{"formula": "GaGeAsSe", "sg": "P3m1", "case": "electrons", "xc": "r²SCAN+SOC", "remark": "The undoped crystal's own electrons and holes change the coefficient by 10 μV/K or more up to 10¹⁸ per cm³ at 900 K, and the second set's often at heavier doping and lower temperature too. Those values hang on the gap, and on giving electrons and holes the same relaxation time. r2SCAN usually makes a gap too narrow. HSE06 gives these bands a gap of 1.10 eV", "Seebeck coefficient at 300 K and a carrier concentration of 1e+18 cm⁻³ [μV K⁻¹]": -472, "Seebeck coefficient at 300 K and a carrier concentration of 1e+19 cm⁻³ [μV K⁻¹]": -279, "Seebeck coefficient at 300 K and a carrier concentration of 1e+20 cm⁻³ [μV K⁻¹]": -124, "Seebeck coefficient at 300 K and a carrier concentration of 1e+21 cm⁻³ [μV K⁻¹]": -47}